* CuTi2H2(100) slab (I4/mmm, No. 139), 4.7 Å film: HSEsol DOS within ~0.2 eV of E_F 0.490 states/eV per atom
* USb(110) slab (Pm-3m, No. 221), 13.0 Å film: PBEsol DOS within ~0.2 eV of E_F 2.761 states/eV per atom, spin polarization near the Fermi level 85.90 %, largest atomic spin magnetic moment 2.456 μ_B
* Nb3N (Pnma), (100) surface, 13.7 Å film: r2SCAN DOS within ~0.2 eV of E_F 0.558 states/eV per atom
* Rh4Cr(110) slab (I4/m, No. 87), 4.2 Å film: PBEsol DOS within ~0.2 eV of E_F 1.873 states/eV per atom, spin polarization near the Fermi level 21.04 %, largest atomic spin magnetic moment 2.064 μ_B
* Zn3Sr(100) slab (Pmmn, No. 59), 8.6 Å film: HISS DOS within ~0.2 eV of E_F 0.425 states/eV per atom
* Ga3CuTi3(001) slab (C2/m, No. 12), 13.4 Å film: LDA DOS within ~0.2 eV of E_F 0.796 states/eV per atom
* Al2AgTi(100) slab (I-4m2, No. 119), 5.8 Å film: r2SCAN DOS within ~0.2 eV of E_F 0.896 states/eV per atom
* Hf2IrSi2 (P4/mbm), (100) surface, 6.2 Å film: HSE06 DOS within ~0.2 eV of E_F 0.527 states/eV per atom
* PtMo2C(10-10) slab (P-3m1, No. 164), 5.0 Å film: HSE06 (remark: doubtful) DOS within ~0.2 eV of E_F 0.501 states/eV per atom
* Fe2ThGe2(101) slab (I4/mmm, No. 139), 7.5 Å film: r2SCAN (remark: doubtful: the cells may differ in a second way, such as a distortion that only some of them made, so their differences needn't come from the stated change) DOS within ~0.2 eV of E_F 0.815 states/eV per atom
* Al2Au2Y(100) slab (I4/mmm, No. 139), 10.2 Å film: PBEsol (remark: doubtful) DOS within ~0.2 eV of E_F 0.588 states/eV per atom
* CuNiLa2O6(11-20) slab (R-3, No. 148), 10.9 Å film: PBEsol DOS within ~0.2 eV of E_F 0.335 states/eV per atom